First-principles data

rev-vdW-DF2 run on the reaction Ru(EtCp)(dmpd)* → Ru(dmpd)* + (EtCp)* on Ru(0001) precovered with 5.0 H per nm², 1.59 nm² cell, dmpd: 2,4-dimethylpentadienyl (remark: this method missed its lab check on clean surfaces' barriers; the search may have missed a lower arrangement of the layer; any barrier to entering the layer is left out; DFT didn't follow the whole path; the saddle is mainly another motion than the bond's breaking) finished: E_a,app (from the gas-phase reactant) = -0.36 eV
RPBE//rev-vdW-DF2 run on the reaction SiF2I2* → SiFI2* + F* on Si-terminated tetragonal WSi2(112) (remark: a lower path, on which other bonds change too, may exist) finished: E_a,app (from the gas-phase reactant) = 1.37 eV